reaction Rh(EtCp)(chd)* → Rh(EtCp)* + chd* on Rh(211) precovered with 7.9 O per nm², 1.78 nm² cell, chd: 1,3-cyclohexadiene by harmonic transition-state theory on optB88-vdW//rev-vdW-DF2 (remark: the same calculation in rev-vdW-DF2 missed its lab check on clean surfaces' barriers; the layer rearranges into a higher form than its reference, and a lower one may exist; may be too fast, as any rise to the separated fragments isn't counted) => log10 of the reaction probability per collision from the gas (300 °C, if the layer doesn't block it) 0.0
elementary step NH3* → NH2* + H* on (CH3)3CN-covered Mo(321) with 3.0 preadsorbed (CH3)3CN per nm², slab cell with a surface area of 1.67 nm² by harmonic transition-state theory on optB88-vdW//rev-vdW-DF2 (remark: the same calculation in rev-vdW-DF2 missed its lab check on clean surfaces' barriers; the layer has a lower arrangement that the search missed; counts from the reactant's rearranged layer; the top may be too high, as its layer is in a higher form than the reactant's; the search may have missed a lower arrangement of the layer; any barrier to entering the layer is left out) => log10 of the reaction probability per collision from the gas (300 °C, if the layer doesn't block it) -0.6
loss of CH3 from adsorbed Al(CH3)3, giving Al(CH3)2* and CH3*, on Al-terminated Al3Ta(110) already carrying 8.6 CH3O per nm², slab cell with a surface area of 1.4 nm² by harmonic transition-state theory on RPBE//rev-vdW-DF2 (remark: the layer has a lower arrangement that the search missed; the saddle has no imaginary mode on a rigid slab; the surface itself rearranges; the layer rearranges into a higher form than its reference, and a lower one may exist; getting through the layer probably has a higher barrier) => log10 of the reaction probability per collision from the gas (300 °C, if the layer doesn't block it) -44.0
reaction Ir(acac)(CO)2* → Ir(CO)2* + acac* on Ir(211) precovered with 1.6 acac per nm², 1.82 nm² cell, acac: acetylacetonate by harmonic transition-state theory on RPBE//rev-vdW-DF2 (remark: the layer has a lower arrangement that the search missed; the barrier may be too high, as the path starts above the reactants' lowest state; the layer rearranges into a higher form than its reference, and a lower one may exist; the search may have missed a lower arrangement of the layer; may be too fast, as any rise to the separated fragments isn't counted) => log10 of the reaction probability per collision from the gas (300 °C, if the layer doesn't block it) -7.5
SiI3OCH(CH3)2* dissociation to CH3CH(CH3)O* and SiI3* on the silicon-terminated (021) surface of C49-phase TiSi2 (a < c < b setting) by harmonic transition-state theory on RPBE//rev-vdW-DF2 (remark: only an estimate, as no saddle converged; further bonds break past the saddle) => log10 of the reaction probability per collision from the gas (300 °C) -15.8
the reaction CH3OH* → CH2OH* + H* on Ru(0001) precovered with 1.9 chd per nm², 1.59 nm² cell, chd: 1,3-cyclohexadiene by harmonic transition-state theory on rev-vdW-DF2 (remark: this method missed its lab check on clean surfaces' barriers; any barrier to entering the layer is left out) => log10 of the reaction probability per collision from the gas (300 °C, if the layer doesn't block it) -4.6
MoBr4* dissociation to MoBr3* + Br* over Si-precovered, Si-terminated Mo3Si(110) (8.9 adatoms/nm²), slab cell with a surface area of 1.35 nm² by harmonic transition-state theory on rev-vdW-DF2 (remark: this method missed its lab check on clean surfaces' barriers; the saddle has no imaginary mode on a rigid slab; may be too fast, as any rise to the separated fragments isn't counted) => log10 of the reaction probability per collision from the gas (300 °C) 0.0
Si2Cl6* → 2 SiCl3* over Si-terminated NiSi2(111) bearing 5.2 CH2CHCH2 per nm², slab cell with a surface area of 1.15 nm² by harmonic transition-state theory on r2SCAN+rVV10//rev-vdW-DF2 (remark: the same calculation in rev-vdW-DF2 missed its lab check on clean surfaces' barriers; the layer has a lower arrangement that the search missed; the barrier may be too high, as the path starts above the reactants' lowest state; the surface itself rearranges; the layer rearranges into a higher form than its reference, and a lower one may exist; the search may have missed a lower arrangement of the layer; the barrier may be too low, as DFT didn't follow the whole path; may be too fast, as any rise to the separated fragments isn't counted) => log10 of the reaction probability per collision from the gas (300 °C, if the layer doesn't block it) -58.1
cleavage of MoO2Cl2* into MoOCl2* + O* on a tetragonal MoSi2(112) slab terminated by Si and pre-covered by 6.5 CH3 per nm², slab cell with a surface area of 1.24 nm² by harmonic transition-state theory on rev-vdW-DF2 (remark: this method missed its lab check on clean surfaces' barriers; the layer has a lower arrangement that the search missed; the surface itself rearranges; the layer rearranges into a higher form than its reference, and a lower one may exist; may include a further rebuilding of the surface; may be too fast, as any rise to the separated fragments isn't counted) => log10 of the reaction probability per collision from the gas (300 °C, if the layer doesn't block it) 0.0
reaction CoCp(CO)2* → Co(CO)2* + (Cp)* on Si-terminated CoSi2(111) precovered with 6.1 Co per nm², slab cell with a surface area of 1.49 nm² by harmonic transition-state theory on rev-vdW-DF2 (remark: this method missed its lab check on clean surfaces' barriers; may be too fast, as any rise to the separated fragments isn't counted; DFT didn't follow the whole path) => log10 of the reaction probability per collision from the gas (300 °C) 0.0
the reaction NiCp2* → Ni(cyclo[CCHCHCHCH])(Cp)* + H* on Ni/Si-terminated NiSi(111) precovered with 2.6 N(CH3)2 per nm², 1.54 nm² cell by harmonic transition-state theory on r2SCAN+rVV10//rev-vdW-DF2 (remark: the same calculation in rev-vdW-DF2 missed its lab check on clean surfaces' barriers; any barrier to entering the layer is left out; may be too fast, as any rise to the separated fragments isn't counted) => log10 of the reaction probability per collision from the gas (300 °C, if the layer doesn't block it) -0.9
the reaction SiH2I2* → SiH2I* + I* on Si-terminated PtSi(011) (axes b < a < c) precovered with 6.3 I per nm², 1.58 nm² cell by harmonic transition-state theory on r2SCAN+rVV10//rev-vdW-DF2 (remark: the same calculation in rev-vdW-DF2 missed its lab check on clean surfaces' barriers; the barrier may be too high, as the path starts above the reactants' lowest state; the layer rearranges into a higher form than its reference, and a lower one may exist) => log10 of the reaction probability per collision from the gas (300 °C, if the layer doesn't block it) -16.7
SiH3CH3* → CH3* + SiH3* on Cl-precovered, Si-terminated NbSi2(10-12) (9.1 Cl/nm²), slab cell with a surface area of 1.53 nm² by harmonic transition-state theory on rev-vdW-DF2 (remark: this method missed its lab check on clean surfaces' barriers; the layer has a lower arrangement that the search missed; the surface itself rearranges; the layer rearranges into a lower form than its reference; the search may have missed a lower arrangement of the layer; may include a further rebuilding of the surface; only an estimate, as no saddle converged) => log10 of the reaction probability per collision from the gas (300 °C, if the layer doesn't block it) -14.6
elementary step Si3H8* → SiH3SiH2* + SiH3* on the Si-terminated tetragonal WSi2(112) slab bearing 6.4 Br per nm², slab cell with a surface area of 1.24 nm² by harmonic transition-state theory on RPBE//rev-vdW-DF2 (remark: the layer has a lower arrangement that the search missed; the surface itself rearranges; the layer rearranges into a higher form than its reference, and a lower one may exist; DFT didn't follow the whole path) => log10 of the reaction probability per collision from the gas (300 °C, if the layer doesn't block it) -35.2
reaction AlCpCl2* → AlCpCl* + Cl* on Al-terminated NiAl(100) by harmonic transition-state theory on r2SCAN+rVV10//rev-vdW-DF2 (remark: the same calculation in rev-vdW-DF2 missed its lab check on barriers) => log10 of the reaction probability per collision from the gas (300 °C) 0.0
the reaction HCl* → Cl* + H* on Al-terminated γ-TiAl(110) precovered with 11.0 Cl per nm², 1.37 nm² cell by harmonic transition-state theory on r2SCAN+rVV10//rev-vdW-DF2 (remark: the same calculation in rev-vdW-DF2 missed its lab check on clean surfaces' barriers; the layer has a lower arrangement that the search missed; the surface itself rearranges; counts from the reactant's rearranged layer; the top may be too high, as its layer is in a higher form than the reactant's; may include a further rebuilding of the surface; the layer is metastable; the slab's lower magnetic state isn't used) => log10 of the reaction probability per collision from the gas (300 °C, if the layer doesn't block it) -20.3
reaction Co(iPr-dad)2* → Co(CH3CH(CH3)NCHCNCH(CH3)CH3)(iPr-dad)* + H* on Co/Si-terminated CoSi(100) precovered with 5.1 Cl per nm², 1.56 nm² cell, iPr-dad: 1,4-diisopropyl-1,4-diazabutadiene by harmonic transition-state theory on RPBE//rev-vdW-DF2 (remark: the barrier may be far too high, as the path may not begin at the reactant's lowest pose; any barrier to entering the layer is left out; may be too fast, as any rise to the separated fragments isn't counted) => log10 of the reaction probability per collision from the gas (300 °C, if the layer doesn't block it) -28.4
the reaction SiH3CH3* → CH3* + SiH3* on Ru/Si-terminated CsCl-type RuSi(110) precovered with 8.2 CH3 per nm², 0.97 nm² cell by harmonic transition-state theory on rev-vdW-DF2 (remark: this method missed its lab check on clean surfaces' barriers; the saddle has no imaginary mode on a rigid slab; the surface itself rearranges; the layer rearranges into a higher form than its reference, and a lower one may exist; the saddle is mainly another motion than the bond's breaking) => log10 of the reaction probability per collision from the gas (300 °C, if the layer doesn't block it) -22.4
SiH3–Cl bond-breaking step SiH3Cl* → SiH3* + Cl* on Si-terminated TaSi2(10-12) with 7.9 CH3O nm⁻² preadsorbed, slab cell with a surface area of 1.53 nm² by harmonic transition-state theory on r2SCAN+rVV10//rev-vdW-DF2 (remark: the same calculation in rev-vdW-DF2 missed its lab check on clean surfaces' barriers; the layer has a lower arrangement that the search missed; the surface itself rearranges; the search may have missed a lower arrangement of the layer; may include a further rebuilding of the surface; any barrier to entering the layer is left out; no saddle, and the path may rise further) => log10 of the reaction probability per collision from the gas (300 °C, if the layer doesn't block it) -2.3
dissociation of adsorbed Si2H6 into adsorbed SiH3SiH2 and adsorbed H on Ni-terminated δ-Ni2Si(100), axes ordered b < a < c, at a CO precoverage of 5.7 nm⁻², slab cell with a surface area of 1.05 nm² by harmonic transition-state theory on RPBE//rev-vdW-DF2 => log10 of the reaction probability per collision from the gas (300 °C, if the layer doesn't block it) -5.2
formation of Al(CH3)2* and H* from AlH(CH3)2* on the Al/Ir-terminated IrAl(110) slab with Cl preadsorbed at an areal density of 7.8 nm⁻², slab cell with a surface area of 1.02 nm² by harmonic transition-state theory on optB88-vdW//rev-vdW-DF2 (remark: the same calculation in rev-vdW-DF2 missed its lab check on clean surfaces' barriers; the saddle has no imaginary mode on a rigid slab; the layer rearranges into a higher form than its reference, and a lower one may exist; any barrier to entering the layer is left out; the saddle is mainly another motion than the bond's breaking) => log10 of the reaction probability per collision from the gas (300 °C, if the layer doesn't block it) 0.0
the reaction Al(CH3)2Cl* → Al(CH3)2* + Cl* on Al-terminated Al3Ti(110) precovered with 8.6 Br per nm², 1.4 nm² cell by harmonic transition-state theory on r2SCAN+rVV10//rev-vdW-DF2 (remark: the same calculation in rev-vdW-DF2 missed its lab check on clean surfaces' barriers; the layer has a lower arrangement that the search missed; the surface itself rearranges; counts from the reactant's rearranged layer; the top may be too high, as its layer is in a higher form than the reactant's; may include a further rebuilding of the surface; may be too fast, as any rise to the separated fragments isn't counted) => log10 of the reaction probability per collision from the gas (300 °C, if the layer doesn't block it) -16.5
the reaction Al(CH3CH(CH2)CH3)3* → Al(CH3CH(CH2)CH3)2* + CH3CH(CH2)CH3* on Al-terminated RuAl(100) precovered with 1.9 (EtCp) per nm², 1.61 nm² cell by harmonic transition-state theory on r2SCAN+rVV10//rev-vdW-DF2 (remark: the same calculation in rev-vdW-DF2 missed its lab check on clean surfaces' barriers; counts from the reactant's rearranged layer; the top may be too high, as its layer is in a higher form than the reactant's; the search may have missed a lower arrangement of the layer; any barrier to entering the layer is left out; may be too fast, as any rise to the separated fragments isn't counted) => log10 of the reaction probability per collision from the gas (300 °C, if the layer doesn't block it) -9.1